First-principles data

Compound  Space group  Theory  Remark  Result
Ba-Pd-Ga compound BaPd<sub>2</sub>Ga  Pmmn, orthorhombic  r2SCAN meta-GGA  metallic, and in good metals electrons carry most of the heat  bulk/shear modulus ratio 2.93; speed of sound (longitudinal) 3.33 km s⁻¹; transverse wave speed c<sub>T</sub> 1.61 km s⁻¹; mean sound velocity v<sub>m</sub> 1.81 km s⁻¹; characteristic Debye temperature Θ 188 K; minimum lattice thermal conductivity κ<sub>min</sub> 0.44 W/(m·K)
Sr<sub>3</sub>WO<sub>6</sub> (tristrontium tungstate)  R-3, rhombohedral  r2SCAN meta-GGA  -  cell volume per atom 16.0 Å3/atom